Calculated properties

amorphous InGaZnO<sub>4</sub> generated with a cooling rate of 3 K/ps, O atom (bonded to 1 In, 1 Ga and 1 Zn at 1.82 to 2.01 Å), defect-free, quenched sample 8
functional: HSE06 on r2SCAN geometries
remark: such values missed their lab check; a learned potential made the glass
¹⁷O quadrupole coupling C_Q (eQV_zz/h): 5.96 MHz